Simulation summary

According to PBE, the neutral rubidium vacancy (12-fold site) in tetragonal Rb3TaO8 (I-42m, #121) (24-atom cell) has a net spin magnetization integrated over the cell of 1 μB and a maximum site-projected spin moment of 0.076 μB.
At the PBE level, an indium-on-tungsten substitution in a sheet of WTe2 (1 in 12) shows a net spin magnetization integrated over the cell of 1 μB and a maximum site-projected spin moment of 0.094 μB.
At the LDA level, the neutral calcium vacancy in rorisite (CaFCl) (48-atom cell) shows a net spin magnetization integrated over the cell of 1.998 μB and a maximum site-projected spin moment of 0.205 μB.
At the r2SCAN level, the neutral hafnium vacancy (site 2 of 2) in orthorhombic ordered Hf0.75Zr0.25O2 (Amm2, #38) (24-atom cell) shows a net spin magnetization integrated over the cell of 4 μB and a maximum site-projected spin moment of 0.729 μB.
According to PBEsol, a neutral gallium-on-phosphorus antisite defect in zinc-blende GaP (32-atom cell) (remark: doubtful: the moment doesn't fit the electron count, so bands are partly filled on this k-mesh) has a net spin magnetization integrated over the cell of 0.889 μB and a maximum site-projected spin moment of 0.087 μB.
According to PBEsol, the neutral titanium vacancy in orthorhombic HfTi2VO8 (Cmmm, #65) (24-atom cell) has a net spin magnetization integrated over the cell of 0.001 μB and a maximum site-projected spin moment of 0.000 μB.
At the PBE0 level, a neutral native tungsten interstitial in trigonal ordered W0.5Mo0.5S2 (P-3m1, #164) (36-atom cell) (remark: doubtful) shows a net spin magnetization integrated over the cell of 0.222 μB and a maximum site-projected spin moment of 0.047 μB.
According to AM05, the neutral magnesium vacancy in spinel MgIn2O4 (28-atom cell) has a net spin magnetization integrated over the cell of 2 μB and a maximum site-projected spin moment of 0.365 μB.
At the vdW-DF level, neutral hydrogen at an interstitial site in wurtzite ZnSe (P63mc, #186) (36-atom cell) shows a net spin magnetization integrated over the cell of 1 μB and a maximum site-projected spin moment of 0.385 μB.
According to PBE, a neutral tungsten-on-sulfur antisite defect in a sheet of WSSe (36-atom cell) has a net spin magnetization integrated over the cell of 2 μB and a maximum site-projected spin moment of 1.435 μB.
At the PBE level, N substituting for O (site 2 of 4) in Ba3Hf2SnO9 (P4/mmm) (11.1% N) shows a net spin magnetization integrated over the cell of 1 μB and a maximum site-projected spin moment of 0.908 μB.
At the PBE level, the neutral fluorine vacancy in ReO3-type AlF3 (32-atom cell) shows a net spin magnetization integrated over the cell of 1 μB and a maximum site-projected spin moment of 0.076 μB.
According to PBE+D3(BJ), an arsenic-on-selenium substitution (site 1 of 3) in trigonal Hf2SnSe6 (P-3m1, #164) (1 in 24) (remark: doubtful) has a net spin magnetization integrated over the cell of 0.329 μB and a maximum site-projected spin moment of 0.046 μB.
At the r2SCAN level, a molybdenum-on-indium substitution in rhombohedral InGaO3 (R3c, #161) (25% Mo) shows a net spin magnetization integrated over the cell of 2.976 μB and a maximum site-projected spin moment of 2.443 μB.
At the PBE level, a phosphorus-on-oxygen substitution (site 3 of 4) in monoclinic LuScSi2O7 (C2, #5) (1 in 21) shows a net spin magnetization integrated over the cell of 1 μB and a maximum site-projected spin moment of 0.795 μB.
At the rSCAN level, a neutral As vacancy (next to 4 Al) in GaAl2As3 (P3m1) (24-atom cell) (remark: doubtful: the moment doesn't fit the electron count, so bands are partly filled on this k-mesh) shows a net spin magnetization integrated over the cell of 0.779 μB and a maximum site-projected spin moment of 0.056 μB.